Simulation summary

| Crystal | Space group | Method | E_form [eV per atom] |
|---|---|---|---|
| PbZnSe₂ | #8 | DFT (PBEsol) | -0.45 |
| Hf₂ZrSeTe₅ | #156 | optB88-vdW | -1.01 |